DFT results

r²SCAN+rVV10 gives α-In2Se3-type Al2S2Se QL, atomic order S-Al-Se-Al-S (bottom first) (polar initial geometry, 4-coordinated metal lower and 6-coordinated metal upper, then relaxed) (remark: not checked against measurements; another form is lower than the polar one) a Al-Se distance (Al with 4 neighbors) of 2.29 Å, a Al-S distance (Al with 4 neighbors) of 2.31 Å, a Al-S distance (Al with 6 neighbors) of 2.35 Å and a Al-Se distance (Al with 6 neighbors) of 2.64 Å.